Relaxed structures from a DFT study of a Si vacancy near the interface of Si2N2O on Si(001)

They can include metastable forms and reference structures, such as a clean host or a free molecule. Learned potentials proposed many of the starting structures, and made any amorphous part.

A periodic cell (H16N100O50Si321), relaxed in HSE06:
487
Lattice="11.5491 11.5491 0 -11.5491 11.5491 0 -0.0578 0.2343 28.0609" pbc="T T T"
O -4.226 7.523 0.103
O 7.369 7.56 0.082
N 11.178 11.687 0.235
N -0.226 11.795 0.158
N 3.507 14.897 0.352
Si -4.981 11.506 0.698
Si 6.484 11.518 0.668
Si -2.029 3.912 0.788
N 1.914 4.528 0.816
Si -2.071 15.462 0.753
Si -5.683 7.657 0.87
Si 5.922 7.707 0.861
Si 1.338 7.802 0.872
Si 1.379 11.889 0.879
Si 5.099 15.262 0.939
Si 1.335 19.322 0.908
Si -1.099 7.827 0.986
Si 9.56 11.611 1.002
Si -1.841 11.653 0.979
Si -1.094 19.356 1.014
Si -6.16 15.427 1.144
Si 2.078 15.576 1.134
Si 3.151 3.276 1.172
Si -10.459 11.839 1.151
Si 1.83 5.824 2.046
Si 1.879 9.814 2.034
Si -1.934 5.882 2.091
Si -5.602 9.667 2.112
Si 5.937 9.689 2.106
Si -9.719 9.767 2.137
Si -5.574 13.396 2.132
Si 5.821 13.377 2.116
Si -1.903 17.417 2.112
Si 9.516 13.572 2.248
Si 5.583 17.277 2.191
Si 5.769 5.862 2.279
Si -1.802 9.684 2.255
Si -1.975 13.606 2.261
Si -1.841 21.198 2.288
Si 1.699 13.633 2.406
Si 1.926 17.536 2.363
Si 0.092 1.735 3.221
Si -7.691 13.623 3.244
Si -3.908 5.813 3.444
Si -7.669 9.775 3.377
Si 3.874 9.756 3.366
Si -0.024 5.694 3.498
Si 3.764 5.869 3.482
Si 3.822 13.463 3.484
Si -3.803 17.426 3.547
Si -3.771 9.618 3.575
Si 7.751 9.61 3.593
Si 0.088 9.714 3.609
Si -3.825 13.534 3.643
Si 7.633 13.535 3.6
Si -0.053 17.284 3.607
Si -0.149 13.561 3.745
Si 3.827 17.489 3.69
Si 0.039 21.194 3.675
Si 0.093 3.697 4.714
Si -7.774 11.709 4.727
Si 3.812 7.824 4.803
Si -7.651 15.451 4.78
Si -0.014 0.067 4.904
Si -3.846 3.929 4.882
Si -3.863 7.697 4.905
Si 0.015 7.691 4.858
Si -7.685 7.909 4.913
Si -3.837 11.572 4.928
Si 3.826 11.588 4.879
Si 7.693 11.58 4.911
Si 3.856 15.432 4.86
Si -3.827 15.497 4.921
Si -0.03 11.591 5.009
Si -0.031 19.238 4.956
Si -3.848 19.284 4.983
Si -0.043 15.461 5.055
Si -1.854 3.823 6.143
Si 1.965 3.85 6.143
Si -1.913 7.705 6.246
Si 1.927 7.756 6.233
Si 5.715 7.763 6.247
Si -9.62 11.63 6.215
Si 5.752 11.602 6.248
Si -5.841 11.655 6.171
Si -5.783 15.494 6.219
Si 5.772 15.482 6.237
Si -5.777 7.803 6.287
Si -1.956 11.57 6.341
Si 1.93 11.606 6.291
Si 9.614 11.604 6.271
Si 1.957 15.432 6.271
Si -1.933 19.292 6.348
Si 1.929 19.322 6.274
Si -1.969 15.473 6.356
Si 1.942 5.775 7.534
Si -1.936 1.985 7.61
Si -1.885 5.744 7.561
Si 5.737 5.831 7.62
Si -9.636 9.715 7.611
Si 1.909 9.671 7.629
Si 5.743 9.693 7.623
Si -5.802 9.755 7.605
Si -9.608 13.542 7.588
Si 1.934 13.532 7.648
Si -5.787 13.563 7.575
Si 5.768 13.553 7.597
Si 1.957 17.364 7.613
Si 5.751 17.384 7.62
Si -1.948 9.632 7.657
Si 9.615 9.699 7.664
Si -1.951 13.524 7.669
Si -1.951 17.373 7.713
Si -3.838 5.786 8.941
Si 0.032 5.771 8.93
Si 0.006 1.995 8.951
Si 3.813 5.789 8.972
Si -7.714 9.718 8.987
Si -3.889 9.714 8.997
Si -0.005 9.668 9.001
Si 3.83 9.698 9.003
Si 7.664 9.709 9.003
Si -3.891 13.543 8.991
Si -0.004 13.538 8.996
Si 7.684 13.549 8.971
Si -7.7 13.566 8.959
Si 3.858 13.562 8.987
Si 0.029 17.343 8.987
Si -3.901 17.37 9.022
Si 3.843 17.357 9.007
Si 0.008 21.254 9.002
Si -3.878 7.735 10.284
Si 0.018 7.693 10.287
Si 3.824 7.73 10.301
Si 7.658 7.764 10.336
Si -11.547 11.65 10.343
Si -7.705 11.672 10.341
Si 0.023 19.278 10.306
Si 3.836 19.305 10.307
Si 0.008 3.885 10.367
Si -3.879 11.65 10.38
Si -0.005 11.623 10.35
Si 3.844 11.66 10.352
Si 7.669 11.656 10.367
Si -7.732 15.44 10.393
Si -3.889 15.436 10.402
Si 0.005 15.438 10.398
Si 3.826 15.444 10.409
Si 7.68 15.439 10.379
Si -1.926 7.718 11.598
Si -1.923 19.278 11.619
Si -1.924 3.884 11.736
Si -5.802 7.711 11.66
Si 1.923 7.741 11.672
Si 5.725 7.717 11.68
Si -1.928 11.644 11.709
Si 9.622 11.648 11.697
Si -9.624 11.713 11.708
Si -5.812 11.665 11.748
Si 1.921 11.699 11.713
Si 5.74 11.668 11.749
Si 1.933 19.308 11.68
Si 1.898 3.889 11.797
Si -5.818 15.42 11.776
Si -1.934 15.434 11.753
Si 1.904 15.44 11.811
Si 5.751 15.424 11.769
Si -1.914 9.64 12.926
Si -9.633 9.742 12.941
Si 1.911 9.725 12.941
Si -1.914 21.204 12.934
Si -1.967 5.853 13.034
Si -5.838 9.66 12.958
Si 5.701 9.667 12.969
Si -1.967 17.407 13.045
Si 1.925 5.861 13.102
Si -5.802 17.36 13.097
Si 1.929 17.42 13.103
Si 5.755 17.363 13.088
Si -1.889 1.974 13.157
Si -5.826 13.548 13.238
Si -1.89 13.521 13.167
Si 5.729 13.551 13.234
Si -9.654 13.54 13.252
Si 1.895 13.534 13.254
Si -3.871 9.535 14.188
Si 7.674 9.54 14.191
Si -7.762 9.691 14.321
Si 3.778 9.685 14.328
Si 0.005 9.815 14.27
Si 0.01 21.377 14.271
Si -3.868 5.776 14.445
Si -0.053 5.988 14.377
Si -0.049 17.543 14.381
Si 3.853 5.795 14.499
Si -3.816 13.484 14.515
Si 7.737 13.484 14.511
Si -3.872 17.324 14.452
Si 3.86 17.352 14.493
Si -0.031 2.036 14.678
Si -7.754 13.526 14.698
Si 3.797 13.524 14.695
Si -0.029 13.582 14.682
Si -3.888 11.358 15.58
Si 7.661 11.363 15.586
Si -3.942 7.746 15.718
Si 3.773 7.795 15.72
Si -0.02 7.991 15.666
Si -3.948 19.296 15.719
Si 3.778 19.353 15.712
Si -0.017 19.552 15.663
Si 0 4.188 15.843
Si 0.004 15.74 15.842
Si -3.737 3.891 15.883
Si -7.747 11.432 15.902
Si 3.798 11.427 15.902
Si -0.108 11.484 15.937
Si -3.741 15.439 15.893
Si -0.103 23.043 15.939
Si 3.805 3.995 16.078
Si 3.812 15.55 16.069
Si -1.995 8.223 16.91
Si -5.699 10.681 16.89
Si 5.848 10.679 16.891
Si -1.996 19.776 16.9
Si -5.891 8.168 17.048
Si 1.851 7.854 17.093
Si 5.653 8.162 17.056
Si 1.857 19.424 17.086
Si -2.186 11.117 17.159
Si 9.37 11.121 17.161
Si -5.661 15.209 17.231
Si 5.897 15.212 17.221
Si -1.826 4.43 17.3
Si 1.795 4.633 17.334
Si -9.714 11.113 17.271
Si 1.83 11.093 17.264
Si -1.822 15.978 17.302
Si 1.804 16.195 17.321
N 1.687 6.291 18.043
N 1.905 9.434 17.992
N -2.452 9.592 18.045
N 9.099 9.592 18.039
O -2.279 12.545 18.005
O 9.3 12.544 18.017
N 1.692 17.857 18.026
N 1.912 21.003 17.992
H -1.509 3.356 18.261
N -5.478 13.733 18.265
N 6.09 13.737 18.256
H -1.503 14.906 18.268
O 5.322 7.243 18.421
O -6.22 7.253 18.413
O 1.488 3.498 18.502
Si -1.779 6.587 18.465
O 1.506 15.049 18.478
Si -1.777 18.14 18.455
N -9.605 12.218 18.621
N 1.942 12.205 18.605
N -5.261 16.224 18.634
N 6.304 16.232 18.619
Si -5.4 12.037 18.727
Si 6.16 12.039 18.723
N -3.284 7.166 19.095
N -3.285 18.713 19.084
Si 5.494 5.965 19.431
Si 1.733 13.756 19.418
Si 5.501 17.521 19.417
Si 1.727 2.216 19.454
Si -3.246 8.861 19.48
Si 8.3 8.857 19.468
Si -2.712 13.002 19.487
Si 8.855 13.006 19.495
Si -4.924 14.795 19.514
Si 6.642 14.804 19.501
N -6.695 11.213 19.608
N 4.861 11.209 19.601
N -0.524 18.601 19.634
Si 1.119 6.535 19.704
N -0.526 7.026 19.653
Si 1.667 9.438 19.699
Si -8.233 11.899 19.73
Si 3.319 11.889 19.711
Si 1.12 18.112 19.68
Si 1.665 21.013 19.699
H -3.643 6.687 19.914
O -4.728 9.401 19.948
O 6.817 9.391 19.931
N -4.067 12.031 19.885
N 7.498 12.03 19.877
H -3.647 18.231 19.9
N 4.107 5.126 20.029
N -8.184 13.605 20.004
N 3.371 13.597 19.971
N -3.317 14.561 19.962
N 8.244 14.565 19.965
N 4.109 16.681 19.997
O 0.088 21.208 20.041
O 0.094 9.632 20.057
N 2.112 19.465 20.343
N 2.114 7.892 20.356
O -1.433 12.72 20.439
O 10.128 12.734 20.461
N -9.026 10.64 20.636
N 2.532 10.622 20.612
Si -0.701 8.38 20.732
Si -7.432 14.962 20.7
Si 4.116 14.964 20.66
Si -0.702 19.952 20.715
N 1.348 5.301 20.82
O -5.291 6.479 20.825
Si -6.035 10.025 20.765
Si 5.513 10.01 20.754
O 5.707 14.666 20.836
N 1.344 16.87 20.784
O -5.283 18.02 20.83
N -2.313 8.802 20.941
N 0.802 14.046 20.928
O -5.842 14.65 20.864
N -2.318 20.355 20.93
N 0.814 2.501 20.983
Si 3.001 17.027 21.243
Si 3.002 5.471 21.276
N -6.818 8.603 21.448
N 4.731 8.586 21.447
Si -0.705 2.079 21.616
Si -4.073 11.898 21.602
Si 7.485 11.89 21.592
Si -0.71 13.621 21.581
Si -3.122 3.265 21.68
Si -3.123 14.815 21.674
O -1.515 3.5 21.806
Si 3.08 8.124 21.825
O -1.513 15.046 21.774
Si 1.336 15.455 21.786
Si 3.078 19.691 21.811
Si 1.355 3.902 21.86
N 3.075 3.884 21.934
N 3.054 15.432 21.875
N 6.017 11.142 21.991
N -5.545 11.161 22.009
H -3.867 4.437 22.12
Si 5.906 7.438 22.114
Si -5.642 7.452 22.108
H -3.858 15.992 22.113
O -0.051 8.137 22.202
O -0.04 19.724 22.183
Si -9.139 10.792 22.313
Si 2.42 10.781 22.286
N -2.856 10.985 22.345
N 8.697 10.982 22.348
N 3.064 6.58 22.547
Si -2.862 9.301 22.481
Si 8.68 9.296 22.472
N -3.519 13.328 22.489
N 8.03 13.322 22.485
N 3.077 18.139 22.513
N -4.373 8.469 22.745
N 7.17 8.465 22.742
O 1.078 11.438 22.843
O -7.951 11.726 22.8
O 3.608 11.723 22.751
O -10.476 11.456 22.879
N -8.98 9.259 22.994
N 2.577 9.26 22.988
N -0.814 1.431 23.239
Si 5.131 11.887 23.226
N -0.805 12.975 23.2
Si -6.423 11.866 23.278
Si -2.419 12.277 23.404
Si 9.126 12.276 23.409
N 5.153 13.6 23.379
H 6.027 14.103 23.404
N 0.785 15.815 23.434
N 0.827 4.298 23.511
N -6.155 6.385 23.475
N 5.38 6.363 23.476
N -6.418 13.571 23.511
H -5.566 14.111 23.508
H -4.745 8.788 23.638
H 6.795 8.8 23.628
Si -0.467 19.618 23.742
Si -0.453 8.073 23.771
Si 0.778 1.094 23.946
O -3.573 6.05 23.901
N -1.809 9.144 23.913
Si 0.802 12.649 23.882
O -3.625 17.589 23.884
N -1.04 18.046 23.947
N -1.819 20.685 23.901
Si 3.777 5.953 24.021
N 2.181 13.695 23.959
Si 3.779 17.533 23.995
N -1.001 6.508 24.056
N -9.416 13.708 24.056
Si 3.853 14.171 24.291
Si -7.746 14.114 24.408
N 3.477 15.88 24.44
Si -0.257 16.646 24.426
N 3.491 4.298 24.546
Si -0.203 5.116 24.52
Si -5.006 5.987 24.63
Si 2.199 9.36 24.648
Si -5.037 17.506 24.639
Si 2.167 20.897 24.649
Si 1.871 15.249 24.679
Si 1.869 3.722 24.812
N 0.893 8.205 24.848
N 5.427 11.39 24.824
Si -2.359 17.499 24.836
N 0.86 19.75 24.843
Si -2.336 5.928 24.896
N -6.126 11.321 24.862
N -3.034 11.593 24.908
N 8.537 11.602 24.915
H -9.823 10.676 24.953
H 1.75 10.687 24.96
N -1.702 15.914 25.039
N -1.631 4.361 25.116
H 5.223 10.451 25.138
H -6.322 10.374 25.154
Si 9.193 10.049 25.261
Si -2.347 10.058 25.276
O -5.024 16.024 25.288
O 6.581 16.056 25.285
N 3.234 6.807 25.421
O 0.537 12.285 25.441
N 3.197 18.349 25.409
O -11.014 12.248 25.509
O 3.484 9.319 25.718
O 6.419 7.115 25.787
O -5.119 7.156 25.764
O -8.129 9.307 25.751
Si 1.546 6.992 25.886
N 0.671 17.064 25.864
Si 1.499 18.525 25.872
N 0.778 5.489 25.957
O 8.04 9.207 26.046
N 4.116 13.652 25.957
O -3.463 9.203 26.102
Si -6.172 12.482 26.125
Si 5.413 12.565 26.07
N -7.561 13.466 26.069
N -4.746 13.499 26.198
N 6.868 13.535 26.165
O -2.648 18.26 26.241
O -2.668 6.677 26.297
O -1.147 10.516 26.28
N -1.791 13.315 26.339
N 1.618 14.791 26.343
O -1.163 22.012 26.288
Si -3.321 12.543 26.378
Si 8.25 12.547 26.382
N 9.798 13.29 26.397
N 1.634 3.218 26.489
Si -1.713 3.436 26.542
Si -0.596 12.055 26.537
Si -1.839 15.008 26.471
Si -3.863 7.732 26.614
Si 10.94 11.989 26.594
Si 6.926 15.195 26.641
Si -3.861 19.285 26.584
Si 3.566 7.98 26.651
Si -4.741 15.169 26.661
Si 3.522 19.503 26.659
Si 2.937 13.996 27.142
Si -8.757 13.753 27.281
Si 0.773 15.962 27.261
N -3.125 3.889 27.418
Si 0.901 4.438 27.433
N 1.994 7.746 27.368
N -3.232 15.443 27.414
N 1.96 19.218 27.393
O -6.107 11.629 27.519
O 5.389 11.707 27.463
H -1.591 8.207 27.647
O -5.912 15.734 27.599
O 5.832 15.789 27.629
O -6.869 8.029 27.745
N -0.798 15.564 27.703
H -1.555 19.706 27.664
N -0.683 4.003 27.811
O 4.712 8.025 27.756
O 2.404 12.575 27.783
N -3.4 11.835 28.007
N 8.067 11.803 27.985
O -9.419 12.442 28.035

A periodic cell (H16N100O50Si321, charge -1, net moment 1 μB), relaxed in HSE06:
487
Lattice="11.5491 11.5491 0 -11.5491 11.5491 0 -0.0578 0.2343 28.0609" pbc="T T T"
O -4.221 7.513 0.097
O 7.36 7.521 0.091
N 11.28 11.663 0.182
N -0.197 11.787 0.152
N 3.539 14.87 0.367
Si -4.933 11.532 0.681
Si 6.551 11.516 0.692
Si -1.968 3.914 0.805
N 1.925 4.512 0.787
Si -2.056 15.454 0.761
Si 5.909 7.647 0.875
Si -5.677 7.659 0.872
Si 1.324 7.773 0.873
Si -10.256 11.67 0.932
Si 1.403 11.863 0.88
Si 1.335 19.246 0.907
Si -1.108 7.83 0.999
Si 9.689 11.634 1.017
Si -1.821 11.656 0.963
Si 5.129 15.25 0.953
Si -1.091 19.343 1.025
Si 2.1 15.535 1.145
Si 3.101 3.191 1.168
Si -6.189 15.23 1.244
Si 1.812 5.786 2.036
Si 1.884 9.789 2.035
Si -1.936 5.887 2.109
Si -5.589 9.683 2.081
Si 5.957 9.662 2.101
Si 5.913 13.386 2.135
Si -1.923 17.412 2.118
Si 1.875 21.228 2.104
Si -5.745 13.15 2.223
Si 5.579 17.278 2.195
Si -1.781 2.052 2.297
Si 5.721 5.764 2.268
Si -1.802 9.696 2.258
Si -1.98 13.601 2.259
Si -1.803 21.212 2.288
Si 1.729 13.599 2.417
Si 1.917 17.488 2.372
Si -7.646 9.79 3.346
Si -8.721 13.667 3.33
Si 3.883 9.753 3.362
Si -0.039 5.714 3.534
Si -3.918 5.823 3.454
Si 3.72 5.852 3.486
Si 3.869 13.471 3.49
Si -3.844 17.406 3.536
Si 0.294 1.986 3.614
Si -3.78 9.634 3.57
Si 7.774 9.618 3.588
Si 0.087 9.733 3.613
Si -3.885 13.503 3.563
Si 7.78 13.554 3.59
Si -0.071 17.304 3.615
Si -0.144 13.572 3.734
Si 3.821 17.504 3.692
Si 0.078 21.262 3.662
Si -7.863 11.772 4.633
Si 3.666 3.887 4.788
Si 3.797 7.819 4.795
Si -3.868 3.943 4.895
Si -3.873 7.715 4.904
Si 0.004 7.72 4.867
Si -7.697 7.938 4.907
Si -3.849 11.594 4.912
Si 3.83 11.59 4.876
Si 7.711 11.595 4.904
Si 3.832 15.445 4.865
Si -3.9 15.452 4.878
Si -0.027 19.285 4.942
Si 0.01 0.094 4.987
Si -0.043 3.873 4.978
Si -0.041 11.611 5.01
Si -3.855 19.279 4.964
Si -0.081 15.471 5.052
Si -5.898 11.7 6.094
Si -5.898 15.455 6.141
Si 1.917 7.779 6.243
Si 5.704 7.763 6.231
Si 5.758 11.611 6.238
Si 5.744 15.487 6.237
Si -1.978 3.915 6.287
Si 1.879 3.952 6.297
Si -1.932 7.728 6.258
Si -5.793 7.819 6.281
Si -9.601 11.61 6.27
Si -1.977 11.58 6.336
Si 1.922 11.623 6.285
Si 9.605 11.613 6.295
Si 1.924 15.443 6.267
Si -2.032 15.466 6.326
Si -1.941 19.304 6.332
Si 1.922 19.338 6.277
Si 1.912 2.003 7.617
Si 5.691 5.805 7.568
Si 1.911 5.857 7.634
Si 1.897 9.694 7.63
Si 5.735 9.697 7.612
Si -5.84 9.795 7.562
Si 1.918 13.545 7.645
Si 9.584 13.545 7.645
Si -5.829 13.568 7.551
Si 5.755 13.558 7.598
Si 1.936 17.376 7.607
Si 5.732 17.4 7.619
Si -1.948 5.823 7.652
Si -9.649 9.707 7.651
Si -1.965 9.655 7.661
Si 9.597 9.701 7.673
Si -1.974 13.533 7.66
Si -1.976 17.372 7.685
Si -0.018 2.003 8.977
Si -3.893 5.831 8.993
Si -0.01 5.815 8.99
Si 3.814 5.818 8.997
Si -7.718 9.724 8.996
Si -3.927 9.743 8.976
Si -0.021 9.684 9.004
Si 3.823 9.713 8.998
Si 7.645 9.712 9.005
Si -0.025 13.549 8.988
Si -7.72 13.577 8.967
Si -3.923 13.555 8.969
Si 3.843 13.572 8.985
Si 7.657 13.554 8.993
Si 0.002 17.346 8.974
Si -3.938 17.365 8.983
Si 3.823 17.367 9.002
Si -0.014 21.252 9.017
Si -0.008 7.731 10.323
Si -3.922 7.783 10.305
Si 3.824 7.756 10.315
Si 7.631 7.755 10.319
Si -0.022 11.638 10.348
Si -7.721 11.682 10.345
Si -0.001 19.273 10.308
Si 3.826 19.312 10.31
Si -0.021 0.103 10.356
Si -0.013 3.9 10.386
Si -3.904 11.668 10.368
Si 3.831 11.671 10.351
Si 7.646 11.657 10.377
Si -3.91 15.445 10.383
Si -0.012 15.447 10.391
Si -7.744 15.453 10.399
Si 3.812 15.455 10.406
Si 7.658 15.453 10.392
Si -1.96 7.748 11.612
Si -1.95 19.273 11.611
Si -1.945 3.895 11.748
Si -5.829 7.73 11.683
Si 5.718 7.731 11.69
Si 1.915 7.758 11.681
Si -9.639 11.718 11.711
Si -5.828 11.678 11.75
Si -1.95 11.657 11.7
Si 1.907 11.71 11.71
Si 9.601 11.651 11.705
Si -1.954 15.442 11.74
Si 1.916 19.312 11.674
Si 1.886 3.9 11.803
Si 5.722 11.674 11.757
Si -5.828 15.431 11.775
Si 1.889 15.448 11.806
Si 5.731 15.433 11.777
Si -9.647 9.745 12.94
Si -1.935 9.664 12.935
Si 1.904 9.74 12.945
Si -1.932 21.201 12.93
Si -1.985 5.87 13.036
Si -5.858 9.679 12.971
Si 5.693 9.677 12.979
Si -1.983 17.409 13.041
Si 1.916 5.873 13.104
Si -5.811 17.368 13.097
Si 1.918 17.426 13.1
Si 5.742 17.372 13.096
Si -1.904 13.531 13.158
Si 9.645 13.528 13.161
Si -5.836 13.559 13.238
Si 5.715 13.559 13.239
Si -9.665 13.547 13.252
Si 1.884 13.543 13.25
Si -3.889 9.549 14.194
Si 7.665 9.546 14.197
Si -7.781 9.699 14.327
Si 3.769 9.694 14.333
Si -0.005 9.826 14.268
Si -0.006 21.376 14.265
Si -0.064 5.998 14.375
Si -0.061 17.546 14.374
Si -3.88 5.784 14.451
Si 3.845 5.802 14.5
Si -3.825 13.491 14.513
Si 7.725 13.489 14.514
Si -3.882 17.33 14.452
Si 3.848 17.356 14.495
Si -0.041 2.04 14.677
Si -7.764 13.532 14.697
Si 3.785 13.53 14.697
Si -0.041 13.589 14.676
Si -3.897 11.37 15.584
Si 7.655 11.369 15.588
Si -3.95 7.755 15.72
Si 3.77 7.802 15.72
Si -0.024 8.001 15.662
Si -3.953 19.3 15.722
Si 3.771 19.357 15.713
Si -0.025 19.552 15.659
Si -0.005 4.194 15.838
Si -0.003 15.744 15.837
Si -3.742 3.896 15.884
Si -7.758 11.44 15.904
Si 3.793 11.434 15.906
Si -0.111 11.492 15.935
Si -3.745 15.444 15.889
Si -0.111 23.043 15.935
Si 3.802 4 16.076
Si 3.806 15.553 16.07
Si -1.997 8.229 16.904
Si -5.708 10.689 16.889
Si 5.844 10.685 16.893
Si -1.999 19.777 16.901
Si -5.897 8.175 17.049
Si 1.848 7.859 17.09
Si 5.649 8.168 17.057
Si 1.85 19.421 17.082
Si -2.187 11.123 17.154
Si 9.365 11.124 17.158
Si -5.661 15.214 17.226
Si 5.894 15.213 17.221
Si -1.828 4.433 17.297
Si 1.794 4.636 17.326
Si -9.722 11.111 17.268
Si 1.827 11.096 17.265
Si -1.825 15.983 17.298
Si 1.799 16.194 17.317
N 1.687 6.294 18.035
N 1.904 9.438 17.991
N -2.449 9.597 18.041
N 9.098 9.595 18.039
O 9.293 12.55 18.011
O -2.269 12.553 17.997
N 1.687 17.855 18.023
N 1.905 21 17.987
H -1.509 3.361 18.26
N -5.471 13.739 18.258
N 6.09 13.738 18.256
H -1.503 14.911 18.262
O 5.323 7.249 18.422
O -6.221 7.255 18.412
O 1.49 3.496 18.489
Si -1.776 6.59 18.456
O 1.503 15.046 18.473
Si -1.778 18.142 18.455
N -9.609 12.214 18.618
N 1.942 12.204 18.609
N -5.254 16.23 18.626
N 6.306 16.234 18.617
Si -5.396 12.042 18.723
Si 6.161 12.04 18.727
N -3.281 7.166 19.086
N -3.284 18.715 19.087
Si 1.73 2.215 19.442
Si 5.497 5.968 19.427
Si 1.736 13.756 19.416
Si 5.503 17.522 19.414
Si -3.241 8.86 19.474
Si 8.304 8.86 19.47
Si -2.704 13.007 19.479
Si 8.854 13.007 19.49
Si -4.915 14.801 19.505
Si 6.644 14.806 19.499
N -0.521 7.029 19.641
N -6.69 11.214 19.604
N 4.865 11.211 19.607
N -0.524 18.598 19.635
Si 1.124 6.537 19.696
Si 1.672 9.44 19.7
Si -8.23 11.896 19.721
Si 3.322 11.889 19.712
Si 1.121 18.107 19.68
Si 1.668 21.006 19.694
H -3.64 6.687 19.905
O -4.723 9.398 19.938
O 6.821 9.392 19.937
N -4.056 12.031 19.872
N 7.501 12.029 19.878
H -3.645 18.235 19.905
N 4.109 5.125 20.015
N -8.18 13.603 19.988
N 3.376 13.598 19.966
N -3.309 14.565 19.955
N 8.245 14.565 19.963
N 4.111 16.68 19.991
O 0.093 21.203 20.044
O 0.099 9.634 20.059
N 2.121 7.894 20.35
N 2.117 19.458 20.339
O -1.424 12.725 20.43
O 10.13 12.732 20.449
N -9.014 10.629 20.623
N 2.54 10.621 20.615
Si -0.697 8.377 20.726
Si -7.427 14.96 20.687
Si 4.121 14.963 20.658
Si -0.7 19.948 20.717
N 1.351 5.301 20.809
O -5.285 6.478 20.82
Si -6.029 10.023 20.757
Si 5.518 10.011 20.759
O 5.712 14.668 20.835
N 1.349 16.866 20.783
O -5.283 18.017 20.829
N -2.309 8.796 20.934
N 0.811 14.045 20.925
O -5.836 14.656 20.85
N -2.314 20.36 20.931
N 0.816 2.5 20.965
Si 3.006 17.025 21.239
Si 3.006 5.469 21.265
N -6.81 8.6 21.443
N 4.739 8.585 21.448
Si -0.703 2.081 21.6
Si -4.057 11.892 21.59
Si 7.494 11.888 21.595
Si -0.701 13.622 21.576
Si -3.119 3.264 21.677
Si -3.115 14.812 21.669
O -1.511 3.503 21.791
Si 1.358 3.898 21.844
Si 3.087 8.122 21.821
O -1.505 15.046 21.768
Si 1.346 15.45 21.788
Si 3.087 19.686 21.807
N 3.077 3.881 21.915
N 3.063 15.431 21.873
N 6.027 11.14 21.994
N -5.529 11.155 21.992
H -3.864 4.434 22.12
Si -5.632 7.449 22.106
Si 5.912 7.432 22.119
H -3.854 15.985 22.112
O -0.044 8.124 22.192
O -0.042 19.712 22.184
Si -9.127 10.783 22.3
Si 2.432 10.775 22.291
N -2.838 10.98 22.33
N 8.703 10.98 22.357
N 3.075 6.577 22.535
Si -2.852 9.296 22.476
Si 8.685 9.293 22.476
N -3.504 13.321 22.478
N 8.039 13.321 22.484
N 3.091 18.134 22.509
N 7.185 8.445 22.749
N -4.363 8.466 22.741
O 1.093 11.443 22.838
O -10.464 11.461 22.843
O -7.937 11.717 22.777
O 3.623 11.708 22.768
N -8.978 9.252 22.987
N 2.58 9.252 22.988
N -0.803 1.433 23.218
Si 5.147 11.883 23.236
N -0.79 12.974 23.192
Si -6.41 11.872 23.252
Si -2.401 12.27 23.394
Si 9.138 12.278 23.413
N 5.162 13.596 23.379
H 6.037 14.099 23.41
N 0.795 15.805 23.43
N 0.825 4.278 23.486
N -6.139 6.376 23.471
N 5.389 6.363 23.481
N -6.408 13.581 23.451
H -5.543 14.1 23.481
H -4.724 8.768 23.644
H 6.84 8.728 23.665
Si -0.466 19.604 23.745
Si -0.444 8.06 23.762
Si 0.8 1.104 23.906
O -3.56 6.051 23.892
N -1.796 9.134 23.903
Si 0.819 12.654 23.879
O -3.632 17.543 23.902
N -1.818 20.675 23.905
Si 3.785 5.955 24.014
N -0.992 6.497 24.048
N -9.392 13.71 24.026
N 2.196 13.701 23.96
Si 3.795 17.527 23.991
N -1.042 18.034 23.951
Si 3.864 14.165 24.3
Si -7.721 14.126 24.373
N 3.493 15.876 24.443
Si -0.253 16.631 24.42
N 3.496 4.306 24.52
Si -0.2 5.097 24.498
Si -4.988 5.99 24.631
Si 2.166 20.886 24.644
Si 2.199 9.348 24.65
Si 1.882 15.257 24.693
Si -5.044 17.514 24.666
Si 1.878 3.722 24.797
N 0.899 8.187 24.84
N -6.095 11.332 24.828
N 5.463 11.392 24.831
Si -2.358 17.483 24.845
N 0.867 19.725 24.836
Si -2.327 5.922 24.892
H -9.846 10.66 24.932
H 1.736 10.672 24.95
N -3.001 11.585 24.893
N 8.562 11.607 24.928
N -1.692 15.905 25.043
N -1.629 4.354 25.109
H -6.256 10.381 25.123
H 5.291 10.447 25.146
Si 9.211 10.049 25.266
Si -2.318 10.053 25.271
O 6.618 16.068 25.306
N 3.245 6.811 25.412
O 0.566 12.283 25.436
O -5.073 16.066 25.379
N 3.215 18.348 25.398
O -11 12.244 25.455
O -5.103 7.174 25.748
O 3.473 9.32 25.732
O 6.433 7.171 25.763
O -8.139 9.304 25.753
N 0.712 17.023 25.841
N 0.82 5.449 25.911
Si 1.556 6.972 25.872
Si 1.517 18.5 25.859
N -7.497 13.496 26.018
N 4.146 13.64 25.963
O -3.432 9.198 26.099
O 8.073 9.22 26.087
Si -6.124 12.489 26.097
Si 5.457 12.567 26.079
N -4.694 13.503 26.154
N 6.908 13.542 26.171
O -2.646 18.258 26.242
O -2.662 6.666 26.293
O -1.107 10.508 26.26
N -1.753 13.314 26.322
O -1.123 22.004 26.264
Si -3.282 12.539 26.36
Si 8.293 12.561 26.406
N 9.841 13.295 26.392
N 1.649 14.768 26.354
N 1.656 3.184 26.466
Si -1.69 3.441 26.545
Si -0.567 12.05 26.533
Si -1.822 15.002 26.478
Si -3.848 7.733 26.614
Si 10.976 11.986 26.555
Si -3.85 19.291 26.598
Si 3.561 7.975 26.657
Si -4.735 15.146 26.703
Si 6.959 15.2 26.662
Si 3.527 19.499 26.658
Si -8.722 13.693 27.217
Si 2.967 13.974 27.153
Si 0.798 15.938 27.269
N -3.093 3.871 27.449
Si 0.938 4.415 27.41
N 1.986 7.72 27.365
N -3.211 15.439 27.419
N 1.967 19.182 27.387
O -6.045 11.629 27.477
O 5.468 11.71 27.472
O 5.855 15.791 27.64
O -6.863 8.02 27.74
H -1.604 8.204 27.661
O -9.283 12.236 27.75
O -5.905 15.583 27.698
N -0.779 15.567 27.705
H -1.56 19.72 27.678
N -0.654 4.028 27.788
O 4.708 8.015 27.76
O 2.439 12.55 27.791
N -3.346 11.817 27.966
N 8.149 11.851 28.032
